Simulation summary

LDA gives LaSc [P4/mmm] (remark: doubtful: the cell and its end members may not have kept one structure) an energy of mixing from La and Sc in the Fm-3m structure of 31.29 meV/atom.